Computed values

formula	symmetry	theory	result
MnV5O6	C2/m	PBE+U	atomic volume 11 A^3/atom
AuI2Br	P-1	r²SCAN+D4	atomic volume 36 A^3/atom
Ta5Co3B	P63/mcm	PBE	formation energy per atom -0.3 eV/atom
PdPt2Cl6	C2/m	r²SCAN+rVV10	total magnetic moment per atom 0.0 μB per atom
NaAg2	Fd-3m	PBE	crystallographic density Dx 6.15 g/cm³; energy relative to competing phases -78 meV atom⁻¹; cohesive energy Ec 2.15 eV/atom; electronic DOS g(EF) 0.29 per eV per atom
CaP4O11	P21/c	r²SCAN+rVV10	total magnetic moment per atom 0.0 μB per atom
ordered Zr0.5Ti0.5FeCo2	P4/mmm	r2SCAN	crystallographic density Dx 7.67 g/cm³; cohesive energy Ec 5.06 eV/atom; electronic DOS g(EF) 0.453 per eV per atom
CuF2	P42/n	constrained RPA (on PBEsol's bands without spin)	on-site Coulomb repulsion U in the frontier d bands from constrained RPA 8.2 eV; Hund's exchange JH of the frontier d bands from constrained RPA 0.65 eV; correlation strength U/W of the frontier d bands from constrained RPA 3.09; energy needed to transfer an electron from one ion to another, normalized by its orbitals' broadening from hopping 3.71
LiBaLaWO6	P1	HSE06	atomic volume 13 A^3/atom
α-Ca2SiO3(OH)2	-	r2SCAN	modulus of rigidity 39 GPa; E 100 GPa
SnP2F2	Pm	HSE06	calculated minimum direct band gap 1.51 eV
SrCuGe2O6	C2/c	r²SCAN+rVV10	formation energy per atom -2.0 eV/atom